Computed values

* rutile tin(IV) oxide [P42/mnm], oxygen-site hydrogen, q = +1, n_def = 1 × 10²⁰ cm⁻³, no scattering by free carriers: r2SCAN + T-matrix and Boltzmann transport (remark: this method missed its lab check on dopants that give free carriers; the defect's scattering is probably a little low; rough, as a distortion around the defect is nearly unstable) mean phonon-defect scattering rate (1.5 THz) 12 ns⁻¹, mean phonon-defect scattering rate (2 THz) 140 ns⁻¹, mean phonon-defect scattering rate (3 THz) 68 ns⁻¹, mean phonon-defect scattering rate (4 THz) 40 ns⁻¹, mean phonon-defect scattering rate (6 THz) 39 ns⁻¹, mean phonon-defect scattering rate (8 THz) 50 ns⁻¹
* Cr(acac)3 adsorbed on hydroxylated α-Al2O3(0001), with 15.3 bridging OH per nm², coverage 0.73 per nm², intact: RPBE-D3//r2SCAN+rVV10 (remark: not checked against measurements) adsorption energy (negative if bound) -0.96 eV
* *CH3C(CH)(CH3)NH2 + *O → *CH3C(C)(CH3)NH2 + *OH on Mo(110): rev-vdW-DF2 C-H distance in the transition state (breaking bond) 1.54 Å, H-O distance in the transition state (forming bond) 1.21 Å, magnitude of the transition state's imaginary frequency (rigid slab) 1345 cm-1, net Bader charge on the adsorbate in the transition state -1.60 e, zero-point correction to the forward barrier -0.12 eV
* the reaction Si3H8* → SiH3SiH2SiH2* + H* on Si-terminated tetragonal MoSi2(112) precovered with 16.9 Si per nm², 1.24 nm² cell: rev-vdW-DF2 (remark: this method missed its lab check on clean surfaces' barriers; the layer has a lower arrangement that the search missed; the surface itself rearranges; counts from the reactant's rearranged layer) energy of the transition state relative to the gas-phase reactant -0.14 eV, energy of the transition state less that on the clean surface, both relative to the gas 0.10 eV
* 180° wall between polar domains on the (11-20) plane of wurtzite AlN, inversion domain boundary of armchair type, -3% equibiaxial strain ⊥ c: r2SCAN+rVV10 (remark: this method missed its lab check) expansion across the wall 3 pm
* decomposition of SiCl4* into SiCl3* and Cl* over Ni/Si-terminated NiSi(010) (lattice constants ordered b < a < c): RPBE//rev-vdW-DF2 (remark: not checked against measurements) reaction energy (each species adsorbed separately) -0.81 eV
* BN (boron nitride) [F-43m], hydrogen interstitial neighboring boron-site silicon, charge 0, atom: N with 3 B at 1.52 to 1.60 Å and 1 Si at 1.71 Å, 1.7 Å from the defect: PBEsol ΔSCF on r2SCAN geometries (remark: such values missed their lab check) core-level N 1s binding-energy shift (relative to the perfect crystal) -0.24 eV
* the gas-phase dissociative ionization e⁻ + SiHMe(OEt)2 → SiMe(OEt)2⁺ + H + 2 e⁻: PBE0-D3(BJ)//ωB97X-D3(BJ) (remark: not checked against measurements) thermochemical threshold energy at 0 K 9.65 eV
* amorphous SiO2 with 4.1 OH per nm², MoO2Cl2 adsorbed on a full inhibitor layer of 2,2,6,6-tetramethyl-3,5-heptanedione (enol) (bound by Hthd + OH* → C11H19O2* + H2O; 1.4 per nm²), less one molecule per cell,, 1.45 nm² cell: r2SCAN+rVV10 (remark: not checked against measurements; one patch of a glass that a learned potential made; the slab has a lower form) molecular adsorption energy (negative if bound) -0.97 eV
* Cl substituting for Ru at the Σ5 (310)[001] symmetric tilt grain boundary in CsCl-type RuAl, 1.18 solute atoms per nm²: LAK + Landauer transport (remark: the same calculation in r2SCAN missed its lab check on pure metals' clean boundaries) specific resistance added to the clean boundary's -0.2 fΩ m², specific resistance 2.36 fΩ m², mean electron reflection probability 75.5 %, Landauer conductance per area 0.3195 ×10¹⁵ S/m²
* amorphous HfO2 with 6.7×10¹⁴ F atoms/cm², reaction HfH2* + 2 F* → Hf vacancy + HfH2F2(g) at a top Hf atom (originally bonded to 5 F and 1 O), A = 1.19 nm² per surface cell: r2SCAN+rVV10 (remark: not checked against measurements; one patch of a glass that a learned potential made; the surface is metastable, as it has a lower form) desorption energy of the etch product 4.56 eV
* amorphous InGaZnO4 (a-InGaZnO4), O atom (bonded to 2 In, 1 Ga and 1 Zn; 3.54 Å from the defect) at an O vacancy holding one H (charge -1; as H on metal; the missing O was bonded to 1 In, 1 Ga and 1 Zn; nearest metals In at 1.8 Å, Zn at 1.9 Å, Ga at 2.1 Å, In at 2.7 Å and In at 3.5 Å): LAK on r2SCAN geometries (remark: such values missed their lab check; a learned potential made the glass; it may ionize in a larger cell; metals trap two of the electrons, and in HSE06 such forms are almost never as stable as charge +1) quadrupole coupling C_Q of ¹⁷O -2.13 MHz